MgLaAg2 in P63/mmc, No. 194 was studied in PET-OMat-S (machine-learned potential), where its lowest optical phonon at the zone centre (negative if imaginary) equals 54.25 cm⁻¹.

Within HSE06, a neutral Ta-site vacancy (VTa) in TaNb2Ir in P42/mmc, No. 131 (32-site supercell, all Δμ = 0 relative to the elemental phases) (remark: doubtful: it includes the strain energy of another functional's geometry) is found to have a formation energy of 3.86 eV.

Within LDA, the (11-20) CsLiTlBi surface in R3m, No. 160 (slab thickness = 9.8 Å) (remark: doubtful: it includes the strain energy of another functional's geometry) is found to have a surface energy of 0.38 J/m².

ordered WSi0.5Ge1.5 in Amm2, No. 38 was studied in r2SCAN, where its volume equals 15.0 Å³ per atom.

Within SevenNet-l3i5 (machine-learned potential), Cs2NaTiF6 in Fm-3m is found to have a lowest optical phonon at the zone centre (negative if imaginary) of -36.01 cm⁻¹.

Within vdW-DF-C09, ordered Ba0.5Ca0.5IrO4 in C2, No. 5 (remark: doubtful: it includes the strain energy of another functional's geometry) is found to have a formation energy of -1.67 eV per atom.

Within r2SCAN, a neutral Cd-site vacancy (VCd) (next to 6 O) in Cd5B3O9F in Cm, No. 8 (36 atoms/cell) is found to have a net spin moment of the cell of 2 μB and a largest spin moment on one atom of 0.192 μB.

Within PBEsol, Li substituting for Au (LiAu) in Pd2NiAu in P4/mmm, No. 123 (sublattice concentration 1/8) is found to have a lattice constant a of 2.760 Å, a lattice constant c of 7.383 Å, a mean distance from the doped site to its 12 nearest neighbours of 2.775 Å and a change in volume per atom of -0.908 %.

Within LDA, a neutral Pt-site vacancy (VPt) (10-fold site) in MoPt2Si3 in Pmc21, No. 26 (24-site supercell, all Δμ = 0 relative to the elemental phases) (remark: doubtful: it includes the strain energy of another functional's geometry) is found to have a formation energy of 2.71 eV.

Within HSE06, the (11-20) Sr3SSe2 surface in P-3m1, No. 164 (slab thickness = 4.3 Å) is found to have an electron affinity of 1.89 eV.

AuSnAs in C2 was studied in MACE-MPA-0 (machine-learned potential), where its formation energy equals -0.08 eV per atom.

Within vdW-DF2, Br substituting for O (BrO) (site 4 of 8) in SiO2 (silica) in C2/m, No. 12 (sublattice concentration 1/24) (remark: doubtful: it includes the strain energy of another functional's geometry) is found to have a substitution energy of 6.01 eV.

the (100) ordered Sc0.5Al0.5N surface in P4/nmm, No. 129 (slab thickness = 12.3 Å) was studied in optB88-vdW, where its electron affinity equals 3.41 eV.

A (001)-oriented film of TiRh (thickness ≈ 8 Å, Ir substituted for the outermost Rh) was studied in vdW-DF3-opt1, where its calculated band gap equals 0.00 eV.

the (100) YCu4Zn2 surface in I4/mmm, No. 139 (slab thickness = 12.7 Å) was studied in r2SCAN+SOC, where its density of states within about 0.2 eV of the Fermi level equals 0.376 states/eV per atom.

Within HSE06, the (100) surface of In2GaP2Sb in I-4m2 (4.2 Å film) is found to have an ionization energy of 4.89 eV.

MgRuO4 in Pnc2, No. 30 was studied in PBEsol, where its density of states within about 0.4 eV of the Fermi level equals 0.622 states/eV per atom.

Ta2NbO6 in P42/mnm, No. 136 was studied in r2SCAN+SOC, where its density of states within about 0.4 eV of the Fermi level equals 0.292 states/eV per atom.

Within r2SCAN, Mg6SeS2Te3 in P31m, No. 157 (remark: doubtful) is found to have a hole mass (harmonic mean over directions) of 0.515 m_e.

Y4ScSb5 in I4/m, No. 87 was studied in SevenNet-l3i5 (machine-learned potential), where its volume equals 29.0 Å³ per atom.

A neutral Sb-site vacancy (VSb) (next to 3 Sc and 3 Y) in Y5Sc3Sb8 in R-3m, No. 166 (32-site supercell, all Δμ = 0 relative to the elemental phases) was studied in MS-PBEl (remark: doubtful: it includes the strain energy of another functional's geometry), where its formation energy equals 2.99 eV.

the (010) HfZr3Nb surface in P-1, No. 2 (slab thickness = 14.0 Å) was studied in v2-sregTM, where its work function equals 3.85 eV.

The (111) surface of Y2FeGa6 in Fm-3m (14.8 Å film) was studied in HSE06, where its density of states within about 0.2 eV of the Fermi level equals 0.210 states/eV per atom, its spin polarisation near the Fermi level equals 17.60 % and its largest spin moment on one atom equals 2.805 μB.

Within rev-vdW-DF2, a neutral H interstitial (H_i) in Ti3Zn2N in P4132, No. 213 (24-site supercell, all Δμ = 0 relative to the elemental phases) (remark: doubtful: it includes the strain energy of another functional's geometry) is found to have a formation energy of -0.30 eV.